Simulation summary

c-Si, (111) surface, 18.9 Å film, hydrogen-capped
functional: DFT (PBE)
E_surf with the bulk solid and H2 molecules as reference states: 0.120 J m⁻²

ordered Sn0.5Ge0.5 (space group P-3m1, #164), (10-10) surface, 3.8 Å film, hydrogen-capped
functional: DFT (PBE)
E_surf with the bulk solid and H2 molecules as reference states: 0.280 J m⁻²

2H-SiC, (10-10) surface, 8.0 Å film, hydrogen-capped
functional: PBE+rVV10L
remark: doubtful: it includes the strain energy of another functional's geometry
E_surf with the bulk solid and H2 molecules as reference states: 0.151 J m⁻²

4H-Ge (space group P63/mmc), (0001) surface, 6.7 Å film, hydrogen-capped
functional: rSCAN
remark: doubtful: it includes the strain energy of another functional's geometry
E_surf with the bulk solid and H2 molecules as reference states: 0.260 J m⁻²

ordered Sn0.25Si0.75 (space group P3m1, #156), (11-20) surface, 6.0 Å film, hydrogen-capped
functional: DFT-LDA
remark: doubtful: it includes the strain energy of another functional's geometry
E_surf with the bulk solid and H2 molecules as reference states: 0.022 J m⁻²

SiSn (space group Pmma), (001) surface, 12.1 Å film, hydrogen-capped
functional: DFT (PBEsol)
E_surf with the bulk solid and H2 molecules as reference states: 0.821 J m⁻²

alpha-Sn (space group Fd-3m, #227), (111) surface, 18.8 Å film, hydrogen-capped
functional: SevenNet-0 (machine-learned potential)
E_surf with the bulk solid and H2 molecules as reference states: 0.297 J m⁻²

SnSi2 (space group Imm2), (010) surface, 12.3 Å film, hydrogen-capped
functional: DFT (PBEsol)
E_surf with the bulk solid and H2 molecules as reference states: 0.322 J m⁻²

SiGe (space group R-3m), (10-10) surface, 5.7 Å film, hydrogen-capped
functional: DFT (PBEsol)
E_surf with the bulk solid and H2 molecules as reference states: 0.348 J m⁻²

SnSi2Ge3 (space group I-4m2, #119), (100) surface, 4.1 Å film, hydrogen-capped
functional: DFT (PBE)
remark: doubtful: it includes the strain energy of another functional's geometry
E_surf with the bulk solid and H2 molecules as reference states: 0.269 J m⁻²

SnGe2 (space group P-3m1, #164), (11-20) surface, 8.6 Å film, hydrogen-capped
functional: DFT (PBE)
E_surf with the bulk solid and H2 molecules as reference states: 0.364 J m⁻²

SnSiGe2 (space group P3m1), (11-20) surface, 6.2 Å film, hydrogen-capped
functional: DFT (PBEsol)
E_surf with the bulk solid and H2 molecules as reference states: 0.265 J m⁻²

ordered Ge0.4Si0.6 (space group C2/m, #12), (110) surface, 7.7 Å film, hydrogen-capped
functional: TPSS
remark: doubtful: it includes the strain energy of another functional's geometry
E_surf with the bulk solid and H2 molecules as reference states: 0.200 J m⁻²

SnGe5 (space group Imm2, #44), (010) surface, 12.4 Å film, hydrogen-capped
functional: DFT (PBEsol)
E_surf with the bulk solid and H2 molecules as reference states: 0.385 J m⁻²

Si3GeSn2 (space group Imm2, #44), (100) surface, 8.2 Å film, hydrogen-capped
functional: revPBE
remark: doubtful: it includes the strain energy of another functional's geometry
E_surf with the bulk solid and H2 molecules as reference states: 0.236 J m⁻²

Ge2Si (space group Imma, #74), (100) surface, 7.9 Å film, hydrogen-capped
functional: revPBE
remark: doubtful: it includes the strain energy of another functional's geometry
E_surf with the bulk solid and H2 molecules as reference states: 0.295 J m⁻²

ordered Sn0.5Ge0.25Si0.25 (space group P3m1, #156), (11-20) surface, 8.6 Å film, hydrogen-capped
functional: PET-OMat-S (machine-learned potential)
E_surf with the bulk solid and H2 molecules as reference states: 0.073 J m⁻²

C (space group Fd-3m, #227), (110) surface, 3.8 Å film, hydrogen-capped
functional: DFT (PBEsol)
E_surf with the bulk solid and H2 molecules as reference states: -0.814 J m⁻²

SnSi5 (space group Imm2, #44), (010) surface, 11.9 Å film, hydrogen-capped
functional: r2SCAN meta-GGA
E_surf with the bulk solid and H2 molecules as reference states: 0.147 J m⁻²

Si5C (space group I-4m2), (100) surface, 3.6 Å film, hydrogen-capped
functional: r2SCAN meta-GGA
E_surf with the bulk solid and H2 molecules as reference states: -0.188 J m⁻²

SnGe4Si (space group Imm2, #44), (100) surface, 4.1 Å film, hydrogen-capped
functional: DFT (PBE)
remark: doubtful: it includes the strain energy of another functional's geometry
E_surf with the bulk solid and H2 molecules as reference states: 0.314 J m⁻²

ordered Si0.75Ge0.25 (space group Cc, #9), (010) surface, 6.7 Å film, hydrogen-capped
functional: PET-OMAD-S (machine-learned potential)
E_surf with the bulk solid and H2 molecules as reference states: 0.153 J m⁻²

SnGe3 (space group P-3m1), (10-10) surface, 3.6 Å film, hydrogen-capped
functional: DFT (PBEsol)
E_surf with the bulk solid and H2 molecules as reference states: 0.284 J m⁻²

ordered Ge0.8Si0.2 (space group C2/m, #12), (001) surface, 11.0 Å film, hydrogen-capped
functional: DFT (PBE)
E_surf with the bulk solid and H2 molecules as reference states: 0.528 J m⁻²

Sn2SiGe3 (space group P3m1, #156), (11-20) surface, 8.4 Å film, hydrogen-capped
functional: r2SCAN meta-GGA
E_surf with the bulk solid and H2 molecules as reference states: 0.273 J m⁻²